DFT results

| Formula | Space group | Case | Theory | Remark | Result |
|---|---|---|---|---|---|
| amorphous multicomponent oxide with In, Ga and Zn cations in a mole ratio of 2:2:1 | - | In atom (bonded to 5 O; 3.58 Å from the defect) at interstitial H (charge -1; as a hydroxyl; nearest metals In at 2.5 Å, Zn at 2.5 Å, In at 2.9 Å, Zn at 3.0 Å and In at 3.2 Å) | LAK on r²SCAN geometries | such values missed their lab check, which had only other elements; a learned potential made the glass; metals trap two of the electrons, and in HSE06 such forms are almost never as stable as charge +1; includes a lasting rearrangement of the glass | quadrupole coupling C_Q of ¹¹⁵In 204 MHz |
| reaction SiCH3* → CH3* + Si* on Co/Si-terminated CoSi(100) precovered with 7.7 O per nm² | - | surface cell area 1.17 nm² | optB88-vdW//rev-vdW-DF2 | the same calculation in rev-vdW-DF2 missed its lab check on clean surfaces' barriers; the surface itself rearranges; the layer rearranges into a lower form than its reference; the layer has a lower arrangement that the search missed; counts from the reactant's rearranged layer | activation barrier from the adsorbed reactant 1.46 eV; reverse activation barrier from the separately adsorbed products 1.17 eV |
| bare Ru(0001) slab | - | reaction HfCl4 → HfCl3* + Cl* at a full inhibitor layer of diethyl sulfide (bound by Et2S → C2H5S* + C2H5*; 2.5 per nm²), 1.57 nm² supercell | rev-vdW-DF2//r²SCAN+rVV10 | not checked against measurements; the inhibitors move aside, over an unknown barrier | transition-state energy (relative to the separated reactants) -0.63 eV; activation barrier (from the adsorbed state) 0.76 eV; shift of the transition-state energy by the inhibitor (inhibited less uninhibited surface, each at its best site) 1.69 eV; reaction energy (from the separated reactants to the adsorbed products) -0.69 eV |
| HfO2 | P21/c | baddeleyite structure, axes a < b < c, β = 100°, in biaxial tension in (010), equal strains in the plane, free along its normal | r²SCAN | - | strain normal to the plane (at 0.8% biaxial strain) -0.7 %; strain normal to the plane (at 2% biaxial strain) -1.7 %; strain normal to the plane (at 3% biaxial strain) -2.5 %; strain normal to the plane (at 4% biaxial strain) -3.3 % |
| methylated amorphous SiO2 with 2.8 Si-CH3/nm² and 1.4 OH/nm² (model of SiOCH) | - | 1,3-dimethylimidazol-2-ylidene adsorbed, 1.45 nm² periodic slab, gas held at 10 Pa | transition-state theory on HSE06-D3(BJ)//r²SCAN+rVV10 | not checked against measurements; one patch of a glass that a learned potential made; the slab may have a lower form | log10 of the equilibrium fractional coverage by the intact molecule, ignoring reactions (250 °C) -1.5 |
| C2H5* → CH3CH* + H* on Ir(111) | - | - | RPBE//rev-vdW-DF2 | not checked against measurements | reaction energy (each species adsorbed separately) -0.01 eV |
| Sb-doped 4H-SiC (P6₃mc, 1.0×10²¹ cm⁻³, 2.08% of Si sites substituted) | - | neutral dopant in a periodic supercell, hexagonal site with 4 C neighbors, undoped r2SCAN lattice parameters, 3m site symmetry, without SOC | r²SCAN | the same calculation in HSE06 missed its lab check; another form is close in energy, and other methods may prefer it | optical effective mass (undoped host with as many electrons in rigid bands) 0.430 m_e; unscreened plasma energy (undoped host with as many electrons in rigid bands) 1.80 eV |
| Ti(OMe)4 adsorbed on bare Si(100), with buckled dimers (p(2×2)) | - | coverage 0.85 per nm², intact | HSE06-D3//r²SCAN+rVV10 | the same calculation in r2SCAN+rVV10 missed its lab check; counts from the monomer, though the vapour can be largely dimers | adsorption energy (negative if bound) -2.75 eV |
| lutetium-doped ZrO2 in the polar Pca2_1 phase, Lu on 6.25% of cation sites with compensating V_O on 1.56% of O sites | - | (001)-oriented film at -2% biaxial strain, single Zr30Lu2O63 special quasirandom structure | r²SCAN | not checked against measurements | mean static permittivity (at fixed strain) 24.0; static permittivity normal to the film (at fixed strain) 27.5; mean optical permittivity 4.97; static permittivity along the long axis a (at fixed strain) 20.2; static permittivity along b (at fixed strain) 24.3; static permittivity along the polar axis c (at fixed strain) 27.5 |
| the Σ67 (337)[1-10] symmetric tilt grain boundary in rock-salt TaC | - | - | RPBE | not checked against measurements | work of separation 3.47 J/m² |
| an isolated pair of neutral Cr and Br atoms | - | lowest electronic state found, spin-unrestricted | scalar-relativistic Hartree-Fock | unlike r2SCAN's | net number of unpaired spins (0.25 Å apart) 3; net number of unpaired spins (1 Å apart) 5 |
| aqueous reaction H8F2O5Si5 (SMILES F[Si]1(F)O[SiH2]O[SiH2]O[SiH2]O[SiH2]O1) + H3PO4 → SiF2(OP(O)(OH)2)(OSiH2OSiH2OSiH2OSiH2OH) | - | pure water as a continuum only, non-dissociated solutes at 1 mol/L | LC-ωPBE-D3(BJ)/SMD//B3LYP-D4 | checked against only a few measurements | Gibbs energy of reaction at 25 °C 34.7 kJ/mol |